DFT results

- Mn-doped Σ5 (210)[001] symmetric tilt grain boundary of bcc Mo, one solute atom per 0.89 nm²: RPBE (remark: the same calculation in r2SCAN missed its lab check) impurity segregation energy from substitutional solution in bulk molybdenum, energetically most favourable site (negative if bound) -0.66 eV